{"compound": "MnAl", "space_group": "P4/mmm", "system": "(101) slab, 12.8 Å film", "method": "DFT (r2SCAN)", "magnetic moment per atom [μB/atom]": 1.39}
{"compound": "Sc3Mn2IrSn3", "space_group": "Amm2", "method": "N12", "magnetic moment per atom [μB/atom]": 0.61}
{"compound": "TiCo2Al", "space_group": "Imm2", "system": "(100) slab, 4.6 Å film", "method": "PBEsol+SOC", "magnetic moment per atom [μB/atom]": 0.27}
{"compound": "MnCo4Ni4", "system": "film, in (100) orientation,, about 11 Å thick (on the ordered crystal's own axes), with Pd for the outermost Ni", "method": "HSEsol", "magnetic moment per atom [μB/atom]": 1.59}
{"compound": "MnVSb2O8", "space_group": "Cmmm", "system": "(010) slab, 9.8 Å film", "method": "DFT (PBEsol)", "magnetic moment per atom [μB/atom]": 0.48}
{"compound": "Fe7GaAl4", "space_group": "P-3m1", "system": "(10-10) slab, 10.5 Å film", "method": "HISS", "magnetic moment per atom [μB/atom]": 1.57}
{"compound": "Ca2MnI6", "space_group": "P-31m", "system": "nanosheet, 1 layer", "method": "DFT-LDA", "magnetic moment per atom [μB/atom]": 0.56}
{"compound": "CoNiCu3", "space_group": "I4mm", "system": "(110) slab, 3.5 Å film", "method": "r2SCAN+rVV10", "magnetic moment per atom [μB/atom]": 0.55}
{"compound": "CoSnO3", "space_group": "R-3", "method": "DFT (PBEsol)", "magnetic moment per atom [μB/atom]": 0.60}
{"compound": "FeNi5", "space_group": "P4/mmm", "system": "(110) slab, 6.9 Å film", "method": "WC", "magnetic moment per atom [μB/atom]": 1.00}
{"compound": "V2FePt3", "system": "film, in (010) orientation,, about 11 Å thick ({110} on the underlying tetragonal axes)", "method": "DFT (PBEsol)", "remark": "not the ground state; doubtful: a reported test of magnetic order or of stability may not show what is said of it", "magnetic moment per atom [μB/atom]": 0.10}
{"compound": "RbCuMnTe2", "space_group": "F222", "method": "DFT-LDA", "magnetic moment per atom [μB/atom]": 1.00}
{"compound": "Cs2SrMnBr6", "space_group": "P-3m1", "system": "(10-10) slab, 20.0 Å film", "method": "HISS", "magnetic moment per atom [μB/atom]": 0.50}
{"compound": "orthorhombic perovskite NaCoF3", "method": "r2SCAN+rVV10", "remark": "not the ground state", "magnetic moment per atom [μB/atom]": 0.60}
{"compound": "Fe2ZnAl", "space_group": "P4/mmm", "method": "PBEsol+SOC", "magnetic moment per atom [μB/atom]": 1.04}
{"compound": "NiTa2O6", "space_group": "P42/mnm", "system": "(001) surface, 4.5 Å film", "method": "HSEsol", "magnetic moment per atom [μB/atom]": 0.22}